Computed values

r²SCAN+D3(BJ)-ATM run on Sc5N4 (R-3m) finished: calculated bandgap = 0.00 eV